Relaxed structures from a DFT study of an SnS-type monolayer of SnS; at +1% biaxial strain

They can include metastable forms, forms that only their symmetry keeps from distorting, and reference structures, such as a clean host or a free molecule. Many lattices were held, and may come from another functional.

A free-standing sheet (2 S and 2 Sn atoms), relaxed in r2SCAN+rVV10:
4
Lattice="4.3792 0 0 0 4.0044 0 0 0 17" pbc="T T F"
S 1.092 0 6.926
Sn 2.584 2.002 7.659
Sn 0.004 0 9.341
S 1.495 2.002 10.074

A free-standing sheet (2 S and 2 Sn atoms), relaxed in r2SCAN:
4
Lattice="4.5297 0 0 0 3.9859 0 0 0 17" pbc="T T F"
S 1.156 0 6.934
Sn 2.651 1.993 7.692
Sn 0.025 0 9.308
S 1.521 1.993 10.066

A free-standing sheet (2 S and 2 Sn atoms), relaxed in PBEsol:
4
Lattice="4.1288 0 0 0 4.0852 0 0 0 17" pbc="T T F"
S 0.964 0 6.93
Sn 2.466 2.043 7.588
Sn 4.102 0 9.412
S 1.476 2.043 10.07

A free-standing sheet (2 S and 2 Sn atoms), relaxed in LDA:
4
Lattice="4.0682 0 0 0 4.0412 0 0 0 17" pbc="T T F"
S 0.932 0 6.944
Sn 2.445 2.021 7.571
Sn 4.027 0 9.429
S 1.472 2.021 10.056
